Computed values

Bi$_4$As$_2$S$_3$ (space group P$\bar{3}$m1, no. 164) by rev-vdW-DF2 => magnetic moment 0.00 μ_B/atom
YSc$_3$O$_6$ (space group Ibca, no. 73) by r2SCAN meta-GGA => magnetic moment 0.00 μ_B/atom
BaSrTa2O7 (space group Cmcm) by r2SCAN+rVV10 => magnetic moment 0.00 μ_B/atom
LuGa2 (space group Cmmm) by r2SCAN meta-GGA => magnetic moment 0.00 μ_B/atom
Ca$_3$VN$_3$ (space group Cmcm, no. 63) by r2SCANh => magnetic moment 0.00 μ_B/atom
Ba$_2$InSbSe$_5$ (space group Cmc2$_1$, no. 36) by r2SCAN+rVV10 => magnetic moment 0.00 μ_B/atom
CsLi7(P2O7)2 (space group P-1) by r2SCAN meta-GGA => magnetic moment 0.00 μ_B/atom
LaRhGa$_3$ (space group Cmcm, no. 63) by r2SCAN meta-GGA => magnetic moment 0.00 μ_B/atom
Nd$_2$Sn$_2$O$_7$ (space group P2$_1$/c, no. 14) by r2SCAN meta-GGA (remark: 4f moments left out) => magnetic moment 0.00 μ_B/atom
Fe$_{13}$Sn$_3$ (space group Pm$\bar{3}$m, no. 221) by r2SCAN meta-GGA => magnetic moment 2.13 μ_B/atom
NdIrI (space group R$\bar{3}$m, no. 166) by rev-vdW-DF2 (remark: 4f moments left out) => magnetic moment 0.00 μ_B/atom
Lu$_{24}$Cu$_7$NbO$_{48}$ (space group P1, no. 1) by r2SCAN+U (remark: the magnetic order is undecided) => magnetic moment 0.03 μ_B/atom
BaGeTeO6 (space group P312) by r2SCAN meta-GGA => magnetic moment 0.00 μ_B/atom
Be2Si2As3P (space group C2) by r2SCAN meta-GGA => magnetic moment 0.00 μ_B/atom
Sr$_{15}$CaSc$_{32}$O$_{64}$ (space group Fmm2, no. 42) by r2SCAN meta-GGA => magnetic moment 0.00 μ_B/atom
ThSnTe (space group P4/nmm) by r2SCAN+rVV10 => magnetic moment 0.00 μ_B/atom